DFT results

Formula & Symmetry & Case & Functional & E$_{strain}$ [meV atom⁻¹] & Uniaxial stress σ (positive in tension) [GPa] \\
\hline
Cu2HgSiSeS2Te & Cm & +3% uniaxial strain along [001], other dimensions held & DFT (PBEsol) & 6.328 & 3.054 \\
O1-NiO$_2$ & No. 164 & uniaxial ε_[1$\bar{1}$00] = +1.6%, ε$_⊥$ = 0 & PET-OMAD-S+D3(BJ) (machine-learned potential) & 2.513 & 5.128 \\